First-principles data

According to r2SCAN with HSE06 band edges, Sn_In in AIS [Pna21] has a number of unpaired electrons per defect of charge +1 of 0.00, a number of unpaired electrons per defect of charge 0 of 1 and a number of unpaired electrons per defect of charge -1 of 0.00.
According to HSE06, SrNiRuO6(11-1) surface [C2] (outermost layer 1.5 O (out of 2 O), subsurface Ru, from the bulk band edges) has an electron affinity (EA) of 5.2 eV.
At the r2SCAN+U level, Sr2Co(PO4)2(010) surface [P21/c] (outermost layer Sr, subsurface O) shows a surface relaxation Δz of the outer Sr atoms (relative to the slab center, outward positive) of -0.36 Å.
At the r2SCAN level, V3CrMn4(100) surface [P4/mmm] (outermost layer 4 Mn, subsurface V3Cr) shows a WF of 3.7 eV.